tetragonal BaTiO3 (P4mm) by GW (G0W0 from PBEsol) -> calculated band gap 3.40 eV [experiment: band gap 3.05 eV (approximate value)]
FePd₂AgO₄ (C2/m), -3% biaxial strain in (001), no Poisson relaxation by DFT (PBE) -> calculated band gap 0.00 eV
Hf7CN6 (R-3m), -1% biaxial strain in the (0001) plane by DFT (r2SCAN) -> calculated band gap 0.00 eV
Rb₃As₅O₉ (P31m), lattice parameters set to Cs₃As₅O₉ values by DFT (PBEsol) -> calculated band gap 2.98 eV
AgW₃ (P2/m), 2.5 GPa by WC -> calculated band gap 0.00 eV
K2NiO2 (I4/mmm) by hybrid DFT (HSE06) -> calculated band gap 3.61 eV
Bi₃Sr₄ (I4̄3d) by DFT (PBEsol) -> calculated band gap 0.00 eV
NiTa₂O₆ (nickel tantalate) (P4₂/mnm), without spin polarization by DFT (PBE) -> calculated band gap 0.00 eV